Simulation summary

[r2SCAN+rVV10] amorphous Al2O3 surface bearing 7.2 OH groups per nm², ethanethiol adsorbed, 1.11 nm² cell (remark: one patch of a glass that a learned potential made; the slab has a lower form): shortest distance from the molecule's S to the surface's Al = 2.55 angstrom, sum of the Bader net atomic charges over the adsorbed molecule = 0.02 e